DFT results

Si dangling bond (backed by two Si and one O) near the interface of SiO2 on Si(001) under 1.5% biaxial compression, 0.7 Å into the Si from interface 2, total charge 0, reaction: Si• + H2 → Si-H + H / r2SCAN+rVV10 + transition-state theory with a kT/h prefactor (remark: one path at one site in one model; the released atom ends up bonded, not free; the same calculation in HSE06 missed its lab check) / log10 of the zero-point-energy-corrected forward reaction frequency in Hz (s⁻¹) at 125 °C: 9.6 / log10 of the zero-point-energy-corrected forward reaction frequency in Hz (s⁻¹) at 400 °C: 11.2 / common logarithm of the zero-point-corrected back-reaction rate in s⁻¹ at 125 °C: 9.5 / common logarithm of the zero-point-corrected back-reaction rate in s⁻¹ at 400 °C: 11.1
vacant O site near the interface of SiO₂ on the (110) surface of Si₀.₇₅Ge₀.₂₅ strained to Si, 0.1 Å into the Si0.75Ge0.25 from interface 1, total charge 0, reaction: Si-Si + H2 → Si-H + H-Si / HSE06 + transition-state theory with a kT/h prefactor (remark: one path at one site in one model; not checked against measurements) / log10 of the zero-point-energy-corrected forward reaction frequency in Hz (s⁻¹) at 125 °C: -15.7 / log10 of the zero-point-energy-corrected forward reaction frequency in Hz (s⁻¹) at 400 °C: -3.8 / common logarithm of the zero-point-corrected back-reaction rate in s⁻¹ at 125 °C: -18.0 / common logarithm of the zero-point-corrected back-reaction rate in s⁻¹ at 400 °C: -5.1